Simulation summary

DFT (PBEsol) run on Ti diffusion along the coincidence interface of Rh(111) with Si-terminated 3C-SiC(111), 4:3 surface unit cells, twist angle 30°, in-plane strain in SiC of 0.7% and 0.7% (remark: the same calculation in r2SCAN missed its lab check; an idealized interface) finished: solute segregation energy from the preferred site in bulk rhodium (negative for binding) = -0.12 eV
r2SCAN meta-GGA run on Sn at the Σ3 (111)[1-10] symmetric tilt grain boundary (coherent twin) in fcc Rh, 1.33 solute atoms per nm² (remark: this method missed its lab check; the solute's site lies off the boundary plane) finished: minimum segregation energy over all sites, relative to the most stable bulk Rh site (negative if bound) = -0.04 eV
r2SCAN meta-GGA run on Mg diffusion along the coincidence interface of Rh(111) with Ti-terminated TiN(111), matched at 16:13 surface cells, rotated by 13.9°, TiN strained by -0.4% and -0.4% (remark: this method missed its lab check; an idealized interface; metastable, as the host can rebuild around the defect) finished: solute segregation energy from the preferred site in bulk rhodium (negative for binding) = -0.12 eV
RPBE run on Br diffusion along the coincidence interface of Rh(111) with Al-terminated α-Al2O3(0001), matched at 3:1 surface cells, rotated by 30°, Al2O3 strained by -2.2% and -2.2% (remark: the same calculation in r2SCAN missed its lab check; an idealized interface; the cell's two interfaces act on each other across the thin layer) finished: solute segregation energy from the preferred site in bulk rhodium (negative for binding) = -1.60 eV